Simulation summary

With r2SCAN, we obtain for 2H-CuAlO₂ an E_above_hull of 0.0 meV atom⁻¹, a cohesive energy E_c of 5.58 eV/atom and a density of 5.14 g/cm³. Experiment gives CuAlO2 (rhombohedral, R-3m) a density of 5.104 g/cm³ (X-ray).
Calculations on the (110) surface of HfSn in P213 (ending in Sn over HfSn) with r2SCAN yield a surface formation energy of 1.17 J m⁻².
With r2SCAN, we obtain for the (112̄0) face of TiO in No. 189 (terminated by 3 Ti, with O beneath) an electron work function of 3.94 eV. In the lab, TiO (phase not stated) shows a work function of 4.7 eV (photoemission spectroscopy).
Calculations on the (512) face of Ba₃SrCa₂Te₆ in No. 12 (terminated by BaCaTe₂ (out of Ba₃SrCa₂Te₆), with Ba₃SrCa₂Te₆ beneath, from the bulk band edges) with r²SCAN+rVV10 yield a CBM depth below vacuum of 2.72 eV.
With r2SCAN, we obtain for the neutral V_Fe defect in L12 FeNi₃ (in the iron-rich limit) an energy of formation with atoms fixed at their unrelaxed positions of 1.88 eV and a change in net magnetic moment of -3.3 μ_B.
With r²SCAN+rVV10, we obtain for PuICl in No. 156 a M_tot (monolayer) of 6 μB per formula unit, an out-of-plane distance between a layer's outermost nuclei of 3.65 angstrom, a layer strain upon isolation from the bulk of -0.5 %, a basal spacing of the crystal of 6.71 angstrom and a shortest interlayer contact distance d_min of 3.91 angstrom.
With HSE06, we obtain for the (010) face of La₂SnO₂S₃ in No. 62 (terminated by half a layer of SnS, with S beneath, from the bulk band edges) a CBM depth below vacuum of 3.50 eV.
Calculations on the (101̄4) face of LiRhF₆ in No. 148 (F-terminated, with F beneath) with r2SCAN yield an outward relaxation of surface F atoms relative to the slab center of 0.05 angstrom.
Calculations on the (110) face of CaN₂ in No. 139 (CaN₂-terminated, with CaN₂ beneath) with r2SCAN yield a surface formation energy of 0.47 J m⁻².
With r²SCAN with HSE06 band edges, we obtain for the V_Ga defect in Sc₃Ga₅O₁₂ in No. 230 (24d site (0.38, 0, 0.25), growth conditions most favorable to the defect) an E_f(q = +3, E_F = E_VBM) of -0.34 eV, an E_f(q = +2, E_F = E_VBM) of 0.63 eV, an E_f(q = +1, E_F = E_VBM) of 2.22 eV, an E_f(q = 0, E_F = E_VBM) of 4.58 eV, an E_f(q = -1, E_F = E_VBM) of 6.68 eV and an E_f(q = -2, E_F = E_VBM) of 8.80 eV.
Calculations on the (101) face of Ce₂WC₂ in No. 136 (W-terminated, with CeC beneath) with r2SCAN yield an electron work function of 3.06 eV.
With r²SCAN+rVV10, we obtain for a random alloy of Cd0.879Pb0.121Te in F-43m (remark: The cell didn't keep the structure that is given, since its atoms moved up to 1.0 Å from their sites and it was strained by 4%, so its values are those of a distorted form) an average volume per atom of 35.1 Å3/atom.
With r2SCAN, we obtain for the (110) face of Ho₂Pd₂In in No. 127 (Pd-terminated, with Ho₂Pd₂ beneath) an electron work function of 4.02 eV.
Calculations on NiBi₂ in No. 164 with r²SCAN+rVV10 yield a DOS(E_F) (with SOC) of 0.55 per eV per atom.
With r²SCAN with HSE06 band edges, we obtain for As on Ga's site in CuPt-ordered Ga2AsP in R3m (site 3a at 0 0 0) a number of unpaired electrons (q = +2) of 0.00, a number of unpaired electrons (q = +1) of 1, a number of unpaired electrons (q = 0) of 0.00 and a number of unpaired electrons (q = -1) of 1.
Calculations on Cuᵢ migration in 2H-YCuO₂ (ion charge: 1, path: the easiest) with r²SCAN on a learned potential's paths yield a migration energy ΔE_m of 0.34 eV.